Calculated properties

cubic CoLa2O6Sc (Fm-3m) was studied in r2SCAN with spin–orbit coupling, where its E_g (r2SCAN+SOC) equals 2.30 eV.
Within r2SCAN meta-GGA, tetragonal CoGa2Ir2MnTi2 (P-4m2) is found to have a product of resistivity and electron mean free path along the least favourable axis of 29.3 ×10⁻¹⁶ Ω m² and a transport spin polarization P_t of 53 %.
Hf2Pd3Zn2 (C2/m) was studied in r2SCAN meta-GGA, where its interband part of Im ε(ω) at a photon energy of 0.5 eV equals 86, its interband part of Im ε(ω) at a photon energy of 0.75 eV equals 55, its interband part of Im ε(ω) at a photon energy of 1 eV equals 37, its interband part of Im ε(ω) at a photon energy of 1.25 eV equals 28, its interband part of Im ε(ω) at a photon energy of 1.5 eV equals 20 and its interband part of Im ε(ω) at a photon energy of 2 eV equals 15.
rhombohedral As2HfLa (R-3m) was studied in r2SCAN meta-GGA, where its modulus of elasticity in shear equals 58.2 GPa, its E equals 146 GPa, its Poisson's ratio (μ) equals 0.25, its crystal density equals 8.10 g/cm³, its bulk modulus B equals 97.7 GPa and its universal anisotropy index A^U equals 1.2.
orthorhombic CuLaS3Sr (Cmcm) was studied in r2SCAN meta-GGA, where its m_e* along a equals 0.46 m0, its electron mass parallel to the b-axis equals 1.1 m0 and its electron mass parallel to the c-axis equals 1.1 m0.
Sb2O3 (Fd-3m) was studied in r2SCAN+rVV10, where its energy above hull (E_hull) equals 0.0 meV per atom, its cohesive energy of the solid equals 4.27 eV/atom, its crystal density equals 5.67 g/cm³ and its spin-orbit-corrected formation energy per atom equals -1.431 eV/atom. Experimentally, Sb2O3 (Fd-3m) has a density of 5.58 g/cm³ (senarmontite) and a formation enthalpy of -708.8 kJ/mol, or -1.469 eV/atom (cubic, 298 K). Experimentally, Sb2O3 (phase not stated) has a cohesive energy of 4.14 eV per atom (heats of formation).
Within r2SCAN meta-GGA, tetragonal O10RbSr2Ta3 (P4/mmm) is found to have an energy above hull (E_hull) of 7 meV per atom, a cohesive energy of the solid of 6.72 eV/atom, a crystal density of 6.78 g/cm³ and a spin-orbit-corrected formation energy per atom of -3.180 eV/atom.
triclinic C12H19CuN5O2S (P-1) was studied in r2SCAN+rVV10, where its average volume per atom equals 9.0 A^3/atom.